Computed values

We ran r2SCAN+rVV10 on KZr6AlSi9Te2 (P-4m2) and found that its mean surface energy of the equilibrium shape is 0.90 J/m², its share of the equilibrium shape on its main form of face is 61 %, its flatness of the equilibrium shape is 3.32, its elongation of the equilibrium shape is 1, its sphericity of the equilibrium shape is 0.73 and its formation energy of a 5 nm particle is -0.614 eV per atom.

When ZnLi6Ge3Te2S8 (C2) is calculated with derived from HSE06, and from the study of doping limits (r2SCAN+rVV10, against HSE06's band edges), the span between the two doping limits is 0.84 eV.

When ordered Sn0.1Ge0.9 (P-1) is calculated with DFT (r2SCAN), the volume is 24.0 Å³/atom.

We ran DFT (r2SCAN) on Ta2Sc5C6Br (R-3m) (face: (0 1 14)) and found that its share of the equilibrium shape on its main form of face is 66 %, its elongation of the equilibrium shape is 1, its sphericity of the equilibrium shape is 0.61, its formation energy of a 5 nm particle is -0.784 eV per atom and its share of the equilibrium shape on {0 1 14} is 34 %.